We ran r²SCAN on the Zr 3d core level of Zr7S12 in P-1 (reference: zirconium, in space group 194) and found that its BE relative to E_F is 180.19 eV, its binding energy shift ΔE_B is 1.39 eV, its core-level shift excluding final-state screening is 1.40 eV and its core-level shift due to final-state effects is -0.01 eV.